DFT results

amorphous In-Ga-Zn-O (In:Ga:Zn = 5:1:3), O atom (bonded to 2 In and 1 Zn; to 3 In and 1 Zn without the defect; 2.37 Å from the defect) at an O vacancy (charge 0; the missing O was bonded to 3 In and 1 Ga; nearest metals In at 2.0 Å, In at 2.1 Å, In at 2.3 Å, Ga at 2.6 Å and In at 3.5 Å) by r2SCAN meta-GGA (remark: not checked against measurements; a learned potential made the glass; it may ionize in a larger cell; with the core hole its sign may differ) => initial-state O 1s binding energy relative to the average for oxygen in the defect-free film -0.27 eV, initial-state contribution to the O 1s binding energy shift, referenced to the same atom with no defect present -0.08 eV
amorphous In-Ga-Zn-O (In:Ga:Zn = 1:3:2), O atom (bonded to 1 In and 2 Ga; 3.65 Å from the defect) at interstitial H (charge +1; as a hydroxyl; nearest metals Ga at 2.5 Å, Zn at 2.7 Å, In at 2.8 Å, Ga at 3.4 Å and Ga at 3.4 Å) by r2SCAN meta-GGA (remark: not checked against measurements; a learned potential made the glass; without the cell's charged background, about 0.2 eV higher per unit of positive charge; with the core hole its sign may differ) => initial-state O 1s binding energy relative to the average for oxygen in the defect-free film 0.93 eV, initial-state contribution to the O 1s binding energy shift, referenced to the same atom with no defect present 0.22 eV
amorphous In-Ga-Zn-O (In:Ga:Zn = 2:2:1), O atom (bonded to 3 In and 1 Ga; 2.78 Å from the defect) at interstitial H (charge -1; as H on metal; nearest metals In at 1.8 Å, In at 1.9 Å, Ga at 2.7 Å, Ga at 3.2 Å and In at 3.4 Å) by r2SCAN meta-GGA (remark: not checked against measurements; a learned potential made the glass; usually not the lowest form at this charge; without the cell's charged background, about 0.2 eV higher per unit of positive charge; with the core hole its sign may differ) => initial-state O 1s binding energy relative to the average for oxygen in the defect-free film 0.16 eV, initial-state contribution to the O 1s binding energy shift, referenced to the same atom with no defect present -0.26 eV
amorphous InGaZnO₄ generated with a cooling rate of 270 K/ps, O atom (bonded to 2 Ga and 1 Zn; 2.28 Å from the defect) at an O vacancy (charge +2; the missing O was bonded to 1 In, 1 Ga and 1 Zn; nearest metals Ga at 1.7 Å, Zn at 2.4 Å, In at 2.9 Å, Zn at 3.1 Å and In at 3.6 Å) by r2SCAN meta-GGA (remark: not checked against measurements; a learned potential made the glass; the structure isn't a minimum in HSE06; without the cell's charged background, about 0.2 eV higher per unit of positive charge; with the core hole its sign may differ) => initial-state O 1s binding energy relative to the average for oxygen in the defect-free film 0.23 eV, initial-state contribution to the O 1s binding energy shift, referenced to the same atom with no defect present 0.11 eV
amorphous In-Ga-Zn oxide (In:Ga:Zn = 10:1:1), O atom (bonded to 2 In and 1 Zn; to 3 In and 1 Zn without the defect; 1.85 Å from the defect) at interstitial H (charge -1; as a hydroxyl; nearest metals In at 2.6 Å, Zn at 2.6 Å, In at 2.7 Å, In at 2.8 Å and Zn at 2.9 Å) by r2SCAN meta-GGA (remark: not checked against measurements; a learned potential made the glass; it may ionize in a larger cell; metals trap two of the electrons, and in HSE06 such forms are almost never as stable as charge +1; without the cell's charged background, about 0.2 eV higher per unit of positive charge; with the core hole its sign may differ) => initial-state O 1s binding energy relative to the average for oxygen in the defect-free film -0.24 eV, initial-state contribution to the O 1s binding energy shift, referenced to the same atom with no defect present -0.50 eV
amorphous In-Ga-Zn-O (In:Ga:Zn = 2:1:1), O atom (bonded to 1 Ga and 2 Zn; 3.21 Å from the defect) at interstitial H (charge +1; as a hydroxyl; nearest metals Ga at 2.5 Å, Zn at 2.6 Å, In at 2.7 Å, Zn at 2.8 Å and In at 3.0 Å) by r2SCAN meta-GGA (remark: not checked against measurements; a learned potential made the glass; includes a lasting rearrangement of the glass; without the cell's charged background, about 0.2 eV higher per unit of positive charge; with the core hole its sign may differ) => initial-state O 1s binding energy relative to the average for oxygen in the defect-free film -0.31 eV, initial-state contribution to the O 1s binding energy shift, referenced to the same atom with no defect present 0.03 eV
non-crystalline In-Ga oxide of metal composition In:Ga = 1:1, O atom (neighbours Ga at 1.89 Å (which has 4 O), In at 2.14 Å (6 O), Ga at 2.18 Å (5 O), In at 2.37 Å (6 O); 2.63 Å from the defect) at interstitial H (charge -1; as H on metal; nearest metals Ga at 1.8 Å, In at 2.0 Å, In at 2.7 Å, In at 3.1 Å and In at 3.4 Å) by r2SCAN meta-GGA (remark: not checked against measurements; a learned potential made the glass; usually not the lowest form at this charge; includes a lasting rearrangement of the glass; without the cell's charged background, about 0.2 eV higher per unit of positive charge; with the core hole its sign may differ) => initial-state O 1s binding energy relative to the average for oxygen in the defect-free film -0.13 eV, initial-state contribution to the O 1s binding energy shift, referenced to the same atom with no defect present 0.40 eV
non-crystalline In-Zn oxide of metal composition In:Zn = 5:1, O atom (bonded to 3 In; to 4 In without the defect; 3.07 Å from the defect) at an O vacancy (charge +2; the missing O was bonded to 3 In; nearest metals In at 2.0 Å, In at 2.3 Å, In at 2.7 Å, In at 3.2 Å and In at 3.3 Å) by r2SCAN meta-GGA (remark: not checked against measurements; a learned potential made the glass; without the cell's charged background, about 0.2 eV higher per unit of positive charge; with the core hole its sign may differ) => initial-state O 1s binding energy relative to the average for oxygen in the defect-free film -0.10 eV, initial-state contribution to the O 1s binding energy shift, referenced to the same atom with no defect present -0.16 eV
amorphous In-Ga-Zn-O (In:Ga:Zn = 1:3:6), O atom (bonded to 2 In and 1 Zn; 3.05 Å from the defect) at interstitial H (charge -1; as a hydroxyl; nearest metals Ga at 2.4 Å, Zn at 2.6 Å, In at 2.7 Å, In at 2.7 Å and Zn at 3.0 Å) by r2SCAN meta-GGA (remark: not checked against measurements; a learned potential made the glass; metals trap two of the electrons, and in HSE06 such forms are almost never as stable as charge +1; without the cell's charged background, about 0.2 eV higher per unit of positive charge; with the core hole its sign may differ) => initial-state O 1s binding energy relative to the average for oxygen in the defect-free film -0.42 eV, initial-state contribution to the O 1s binding energy shift, referenced to the same atom with no defect present 0.02 eV
non-crystalline In-Ga oxide of metal composition In:Ga = 2:1, O atom (bonded to 2 In and 1 Ga; 3.06 Å from the defect) at an O vacancy holding one H (charge +1; as H on metal; the missing O was bonded to 2 In and 1 Ga; nearest metals In at 1.9 Å, In at 2.1 Å, Ga at 2.6 Å, Ga at 3.1 Å and Ga at 3.3 Å) by r2SCAN meta-GGA (remark: not checked against measurements; a learned potential made the glass; without the cell's charged background, about 0.2 eV higher per unit of positive charge; with the core hole its sign may differ) => initial-state O 1s binding energy relative to the average for oxygen in the defect-free film -0.30 eV, initial-state contribution to the O 1s binding energy shift, referenced to the same atom with no defect present 0.05 eV
non-crystalline In-Ga oxide of metal composition In:Ga = 1:2, O atom (bonded to 1 In and 2 Ga; 3.57 Å from the defect) at an O vacancy holding one H (charge +1; as H on metal; the missing O was bonded to 2 In and 2 Ga; nearest metals Ga at 1.8 Å, Ga at 2.2 Å, In at 2.3 Å, In at 2.7 Å and Ga at 3.5 Å) by r2SCAN meta-GGA (remark: not checked against measurements; a learned potential made the glass; includes a lasting rearrangement of the glass; without the cell's charged background, about 0.2 eV higher per unit of positive charge; with the core hole its sign may differ) => initial-state O 1s binding energy relative to the average for oxygen in the defect-free film 0.15 eV, initial-state contribution to the O 1s binding energy shift, referenced to the same atom with no defect present -0.36 eV
amorphous In-Ga-Zn-O (In:Ga:Zn = 1:1:2), O atom (of a hydroxyl; neighbours Zn at 2.03 Å (which has 5 O), Zn at 2.07 Å (4 O), In at 2.48 Å (6 O); H at 0.970 Å; 0.97 Å from the defect) at interstitial H (charge -1; as a hydroxyl; nearest metals Zn at 2.4 Å, Zn at 2.5 Å, Zn at 2.6 Å, In at 2.8 Å and Zn at 3.1 Å) by r2SCAN meta-GGA (remark: not checked against measurements; a learned potential made the glass; it may ionize in a larger cell; metals trap two of the electrons, and in HSE06 such forms are almost never as stable as charge +1; without the cell's charged background, about 0.2 eV higher per unit of positive charge; with the core hole its sign may differ) => initial-state O 1s binding energy relative to the average for oxygen in the defect-free film 0.49 eV, initial-state contribution to the O 1s binding energy shift, referenced to the same atom with no defect present 0.68 eV
non-crystalline In-Zn oxide of metal composition In:Zn = 1:2, O atom (bonded to 2 In and 2 Zn; 3.51 Å from the defect) at an O vacancy (charge 0; the missing O was bonded to 2 In and 2 Zn; nearest metals In at 2.0 Å, Zn at 2.0 Å, Zn at 2.1 Å, In at 2.4 Å and Zn at 3.4 Å) by r2SCAN meta-GGA (remark: not checked against measurements; a learned potential made the glass; it may ionize in a larger cell; with the core hole its sign may differ) => initial-state O 1s binding energy relative to the average for oxygen in the defect-free film -0.16 eV, initial-state contribution to the O 1s binding energy shift, referenced to the same atom with no defect present 0.14 eV
In₂O₃ in the amorphous state, O atom (bonded to 4 In; 3.03 Å from the defect) at an O vacancy (charge 0; the missing O was bonded to 3 In; nearest metals In at 1.5 Å, In at 1.8 Å, In at 3.0 Å, In at 3.6 Å and In at 3.7 Å) by r2SCAN meta-GGA (remark: not checked against measurements; a learned potential made the glass; with the core hole its sign may differ) => initial-state O 1s binding energy relative to the average for oxygen in the defect-free film 0.29 eV, initial-state contribution to the O 1s binding energy shift, referenced to the same atom with no defect present -0.04 eV
amorphous In-Ga-Zn-O (In:Ga:Zn = 4:2:3), O atom (bonded to 4 In; 3.93 Å from the defect) at interstitial H (charge -1; as H on metal; nearest metals Zn at 1.7 Å, Zn at 1.8 Å, In at 2.4 Å, In at 3.2 Å and Ga at 3.2 Å) by r2SCAN meta-GGA (remark: not checked against measurements; a learned potential made the glass; usually not the lowest form at this charge; includes a lasting rearrangement of the glass; without the cell's charged background, about 0.2 eV higher per unit of positive charge; with the core hole its sign may differ) => initial-state O 1s binding energy relative to the average for oxygen in the defect-free film -0.12 eV, initial-state contribution to the O 1s binding energy shift, referenced to the same atom with no defect present -0.37 eV
non-crystalline Ga-Zn oxide of metal composition Ga:Zn = 1:5, O atom (bonded to 1 Ga and 3 Zn; 2.80 Å from the defect) at an O vacancy holding two H (charge 0; as two H on metals; the missing O was bonded to 4 Zn; nearest metals Zn at 1.7 Å, Zn at 1.8 Å, Zn at 2.8 Å, Zn at 2.9 Å and Zn at 3.7 Å) by r2SCAN meta-GGA (remark: not checked against measurements; a learned potential made the glass; with the core hole its sign may differ) => initial-state O 1s binding energy relative to the average for oxygen in the defect-free film 0.80 eV, initial-state contribution to the O 1s binding energy shift, referenced to the same atom with no defect present 0.26 eV
non-crystalline In-Zn oxide of metal composition In:Zn = 1:3, O atom (bonded to 2 In and 2 Zn; 3.73 Å from the defect) at interstitial H (charge +1; as a hydroxyl; nearest metals Zn at 2.4 Å, Zn at 2.4 Å, Zn at 2.4 Å, In at 2.5 Å and In at 2.7 Å) by r2SCAN meta-GGA (remark: not checked against measurements; a learned potential made the glass; without the cell's charged background, about 0.2 eV higher per unit of positive charge; with the core hole its sign may differ) => initial-state O 1s binding energy relative to the average for oxygen in the defect-free film -0.14 eV, initial-state contribution to the O 1s binding energy shift, referenced to the same atom with no defect present 0.08 eV
amorphous In-Ga-Zn-O (In:Ga:Zn = 2:1:3), O atom (bonded to 3 In and 1 Zn; 3.75 Å from the defect) at an O vacancy holding two H (charge +2; as one H on metal and a hydroxyl; the missing O was bonded to 1 In and 2 Zn; nearest metals Zn at 1.9 Å, In at 2.2 Å, Zn at 2.4 Å, In at 3.1 Å and Zn at 3.6 Å) by r2SCAN meta-GGA (remark: not checked against measurements; a learned potential made the glass; without the cell's charged background, about 0.2 eV higher per unit of positive charge; with the core hole its sign may differ) => initial-state O 1s binding energy relative to the average for oxygen in the defect-free film 0.26 eV, initial-state contribution to the O 1s binding energy shift, referenced to the same atom with no defect present 0.20 eV
amorphous In-Ga-Zn-O (In:Ga:Zn = 3:1:1), O atom (bonded to 3 In and 1 Zn; 3.10 Å from the defect) at an O vacancy (charge 0; the missing O was bonded to 2 In, 1 Ga and 1 Zn; nearest metals In at 1.4 Å, Ga at 1.7 Å, Zn at 2.5 Å, In at 2.5 Å and In at 3.7 Å) by r2SCAN meta-GGA (remark: not checked against measurements; a learned potential made the glass; with the core hole its sign may differ) => initial-state O 1s binding energy relative to the average for oxygen in the defect-free film -0.05 eV, initial-state contribution to the O 1s binding energy shift, referenced to the same atom with no defect present -0.07 eV
non-crystalline In-Zn oxide of metal composition In:Zn = 1:1, O atom (bonded to 3 In and 1 Zn; 3.57 Å from the defect) at an O vacancy (charge +2; the missing O was bonded to 3 In and 2 Zn; nearest metals In at 2.0 Å, In at 2.4 Å, Zn at 2.5 Å, Zn at 2.7 Å and In at 2.7 Å) by r2SCAN meta-GGA (remark: not checked against measurements; a learned potential made the glass; without the cell's charged background, about 0.2 eV higher per unit of positive charge; with the core hole its sign may differ) => initial-state O 1s binding energy relative to the average for oxygen in the defect-free film 0.39 eV, initial-state contribution to the O 1s binding energy shift, referenced to the same atom with no defect present 0.16 eV
amorphous Ga2O3, O atom (neighbours Ga at 1.87 Å (which has 3 O), Ga at 1.87 Å (4 O), Ga at 1.94 Å (5 O); 2.42 Å from the defect) at an O vacancy (charge 0; the missing O was bonded to 3 Ga; nearest metals Ga at 1.3 Å, Ga at 1.7 Å, Ga at 3.0 Å, Ga at 3.2 Å and Ga at 3.3 Å) by r2SCAN meta-GGA (remark: not checked against measurements; a learned potential made the glass; includes a lasting rearrangement of the glass; with the core hole its sign may differ) => initial-state O 1s binding energy relative to the average for oxygen in the defect-free film 0.66 eV, initial-state contribution to the O 1s binding energy shift, referenced to the same atom with no defect present 0.70 eV
non-crystalline In-Zn oxide of metal composition In:Zn = 2:1, O atom (bonded to 3 In; 3.32 Å from the defect) at an O vacancy holding one H (charge -1; as H on metal; the missing O was bonded to 3 In; nearest metals In at 2.0 Å, In at 2.0 Å, In at 2.2 Å, In at 3.3 Å and In at 3.8 Å) by r2SCAN meta-GGA (remark: not checked against measurements; a learned potential made the glass; the structure isn't a minimum in HSE06; it may ionize in a larger cell; metals trap two of the electrons, and in HSE06 such forms are almost never as stable as charge +1; includes a lasting rearrangement of the glass; without the cell's charged background, about 0.2 eV higher per unit of positive charge; with the core hole its sign may differ) => initial-state O 1s binding energy relative to the average for oxygen in the defect-free film -0.24 eV, initial-state contribution to the O 1s binding energy shift, referenced to the same atom with no defect present 0.16 eV
amorphous In-Ga-Zn-O (In:Ga:Zn = 1:2:1), O atom (bonded to 2 Ga and 1 Zn; 3.28 Å from the defect) at an O vacancy (charge +2; the missing O was bonded to 2 Ga and 1 Zn; nearest metals Zn at 2.2 Å, Ga at 2.3 Å, Ga at 2.3 Å, Ga at 3.0 Å and Ga at 3.2 Å) by r2SCAN meta-GGA (remark: not checked against measurements; a learned potential made the glass; without the cell's charged background, about 0.2 eV higher per unit of positive charge; with the core hole its sign may differ) => initial-state O 1s binding energy relative to the average for oxygen in the defect-free film 0.10 eV, initial-state contribution to the O 1s binding energy shift, referenced to the same atom with no defect present 0.00 eV
amorphous In-Ga-Zn-O (In:Ga:Zn = 4:1:1), O atom (bonded to 2 Ga and 1 Zn; 2.82 Å from the defect) at an O vacancy holding one H (charge -1; as H on metal; the missing O was bonded to 3 In and 1 Ga; nearest metals In at 2.2 Å, In at 2.2 Å, Ga at 2.6 Å, In at 2.9 Å and In at 3.0 Å) by r2SCAN meta-GGA (remark: not checked against measurements; a learned potential made the glass; metals trap two of the electrons, and in HSE06 such forms are almost never as stable as charge +1; includes a lasting rearrangement of the glass; without the cell's charged background, about 0.2 eV higher per unit of positive charge; with the core hole its sign may differ) => initial-state O 1s binding energy relative to the average for oxygen in the defect-free film 0.54 eV, initial-state contribution to the O 1s binding energy shift, referenced to the same atom with no defect present 0.62 eV